DFT results

Hf$_{3}$P$_{2}$S$_{3}$ in P3m1 | r²SCAN+rVV10 | ΔH$_{f}$ -1.54 eV per atom
intermetallic WMnCo$_{2}$ in F$\bar{4}$3m | r2SCAN | ΔH$_{f}$ 0.19 eV per atom
tetragonal Ag1 K1 Mn1 Te2 in P4/nmm | r²SCAN+rVV10 | ΔH$_{f}$ -0.63 eV per atom
GeSe$_{3}$ in C2/m | r²SCAN+rVV10 | ΔH$_{f}$ -0.07 eV per atom
indium carbide (In$_{2}$C) in P$\bar{3}$ | r2SCAN | ΔH$_{f}$ 0.05 eV per atom
calcium lanthanum gallium antimonide (Ca$_{3}$LaGaSb$_{4}$) in P$\bar{4}$3n | r2SCAN | ΔH$_{f}$ -1.10 eV per atom
copper scandium aluminum oxide (Cu$_{2}$ScAlO$_{4}$) in C2/m | r2SCAN | ΔH$_{f}$ -2.40 eV per atom
Si3B22C4 in P1 | r2SCAN | ΔH$_{f}$ -0.04 eV per atom
tungsten molybdenum nitride (WMo$_{2}$N$_{6}$) in R32 | r2SCAN | ΔH$_{f}$ -0.39 eV per atom
cobalt gold telluride (CoAu$_{2}$Te$_{5}$) in P$\bar{6}$m2 | r²SCAN+rVV10 | ΔH$_{f}$ 0.03 eV per atom
RuIrSn6 in P4/n | r2SCAN | ΔH$_{f}$ -0.14 eV per atom
hafnium molybdenum oxide (HfMo$_{2}$O$_{6}$) in P2$_{1}$/c | r2SCAN | ΔH$_{f}$ -2.65 eV per atom
zinc-blende LiI in F-43m | r²SCAN+rVV10 | ΔH$_{f}$ -1.36 eV per atom [experiment: LiI (cubic, Fm-3m): formation enthalpy -270.3 kJ/mol, or -1.401 eV/atom (298 K)]
PtP2 in R-3m | r²SCAN+rVV10 | ΔH$_{f}$ -0.51 eV per atom
magnesium molybdenum oxide (MgMoO$_{4}$) in P$\bar{4}$2$_{1}$m, non-spin-polarized | r²SCAN+U | ΔH$_{f}$ -2.33 eV per atom [experiment: MgMoO4 (C2/m): formation enthalpy -341.2 kcal/mol (298 K, EMF)]
nickel palladium oxide (Ni$_{2}$PdO$_{4}$) in Cmmm | r²SCAN+U | ΔH$_{f}$ -0.95 eV per atom
K2BaMnFe2O6 in I-42d | r²SCAN+U | ΔH$_{f}$ -2.00 eV per atom
nickel palladium telluride (Ni$_{2}$Pd$_{6}$Te) in Cmmm | PBEsol | ΔH$_{f}$ -0.06 eV per atom
magnesium nickel zirconium oxide (MgNiZrO$_{4}$) in Pnma | r²SCAN+U | ΔH$_{f}$ -2.72 eV per atom
intermetallic Ti$_{5}$Co$_{8}$Ir$_{2}$In$_{5}$ in I4/m | r2SCAN | ΔH$_{f}$ -0.35 eV per atom
Pr$_{3}$Lu$_{3}$CrSbTe in P$\bar{6}$2m | r2SCAN | ΔH$_{f}$ -0.69 eV per atom
yttrium zinc tantalum nitride (Y$_{2}$Zn$_{2}$TaN$_{5}$) in Cm | r2SCAN | ΔH$_{f}$ -1.13 eV per atom
Rb2CuVO4 in F-43m | r2SCAN | ΔH$_{f}$ -1.92 eV per atom
Mg$_{3}$Fe$_{2}$PdO$_{4}$(BO$_{3}$)$_{2}$ in Pbam | r²SCAN+U | ΔH$_{f}$ -2.29 eV per atom
intermetallic Co$_{3}$Rh$_{4}$Pt in P6$_{3}$/mmc | r2SCAN | ΔH$_{f}$ -0.01 eV per atom
yttrium carbide (Y$_{5}$C) in C2/m | r2SCAN | ΔH$_{f}$ -0.15 eV per atom
h-BN in P6$_{3}$/mmc | r²SCAN+rVV10 | ΔH$_{f}$ -1.41 eV per atom [experiment: formation enthalpy -254.4 kJ/mol (hexagonal, 298 K)]
osmium rhenium oxide (OsRe$_{3}$O$_{8}$) in Immm | r2SCAN | ΔH$_{f}$ -1.40 eV per atom
MnFe(PO4)2 in Pmc21 | r²SCAN+U | ΔH$_{f}$ -2.26 eV per atom
NbNi3P3 in Amm2 | r²SCAN+rVV10 | ΔH$_{f}$ -0.67 eV per atom
intermetallic Fe$_{4}$Co$_{3}$Ga in P4/mbm | r2SCAN | ΔH$_{f}$ -0.17 eV per atom
zinc gallium nitride (Zn$_{3}$GaN$_{3}$) in Cmc2$_{1}$ | r2SCAN | ΔH$_{f}$ -0.13 eV per atom